Calculated properties

We ran MACE-MPA-0 (machine-learned potential) on Ge3Cd3STe5 in #47 and found that its formation enthalpy is -0.21 eV per atom. When Cd4HgS5 in #156 (P3m1 site ordering, fraction of unlike pairs = 20%) is calculated with PBE+D3 (remark: doubtful: it includes the strain energy of another functional's geometry), the formation enthalpy is -0.60 eV per atom. We ran PET-MAD-S 1.6 (machine-learned potential) on ZrHfSi2 in #11 and found that its formation enthalpy is -0.92 eV per atom. We ran DFT-PBEsol on Mg3SnS2Te2 in #123 and found that its formation enthalpy is -0.81 eV per atom.